Simulation summary

Compound & Case & Method & ⁶⁷Zn quadrupolar coupling constant C_Q [MHz] & net unpaired spin inside the atomic Voronoi polyhedron [electrons] \\
\hline
wurtzite zinc monoxide & Ru substituting for Zn, charge +3, spin 1/2, about Cs symmetry, nucleus: Zn with 4 O at 1.96 to 2.08 Å, 3.42 Å from the atom with the most spin & PBEsol on HSE06 geometries & 14.6 & 0.011 \\